First-principles data

Q: What does RPBE//rev-vdW-DF2 give for the reaction H2* → 2 H* on Mo(110) precovered with 2.3 (Cp) per nm² (1.75 nm² cell) (remark: the clean surface's value is doubtful; the clean surface's cell may differ in width)?
A: The change in transition-state energy from the clean surface, with both energies relative to the gas is 0.08 eV.

Task: estimate the r²SCAN+rVV10 result for F2 on alpha-cristobalite SiO2(101) bearing 4.9 surface Si-CH3 groups per nm² (coverage 0.61 per nm², intact) (remark: at best metastable, as a reacted form is lower in r2SCAN+rVV10).
Answer: Bader net charge on the adsorbed molecule or its fragments -0.07 e and adsorption-induced change in vacuum level, ΔE_vac 0.10 eV

Q: What does RPBE give for Si at the Σ11 (113)[1-10] symmetric tilt grain boundary in fcc Al (1.08 solute atoms per nm²) (remark: the same calculation in r2SCAN missed its lab check)?
A: The minimum segregation energy over all sites, relative to the most stable bulk Al site (negative if bound) is -0.10 eV.

Task: estimate the r²SCAN on HSE06 geometries result for a Ge interstitial (Ge_{i}) in zinc-blende SiGe in F-43m, cubic (an ordered alloy, charge +1, spin 1/2, about Cs symmetry, nucleus: Ge with 4 Si at 2.40 to 2.43 Å, 3.18 Å from the atom with the most spin, mean of 2 alike) (remark: this charge is never the stable one; the isotropic part lacks core polarization).
Answer: isotropic ⁷³Ge hyperfine constant -14.0 MHz and ⁷³Ge axial hyperfine parameter b (defined by A∥ = a + 2b) -0.58 MHz